DFT results

1. Si(110) with adsorbed H covering the rest of the surface, band of the bend of SiH bonded to three Si (2 modes per cell) at the reacting site before the step Cl* + H* → HCl(g) (at two top atoms that face each other across a trough (Ge-Cl and Ge-H)), 1.3 nm² surface cell: PBEsol (remark: not checked against measurements; rough, from few k-points) sum of the two in-plane components of the infrared intensity per cell 450 km/mol